Simulation summary

DFT-PBEsol run on RhCo (P-6m2), (11-20)-oriented surface, slab thickness = 7.9 Å finished: magnetic moment = 1.3 μB/atom
DFT-PBE run on nickel germanate (Fd-3m) (remark: doubtful) finished: magnetic moment = 0.6 μB/atom